Calculated properties

r2SCAN+rVV10 and r2SCAN predicts that C5H4O4 in Cmcm has an electron Frohlich coupling of 4.35, an electron polaron binding of 148 meV, an electron polaron mass of 10 m_e, a hole Frohlich coupling of 4.31, a hole polaron binding of 140 meV and a hole polaron mass of 11 m_e.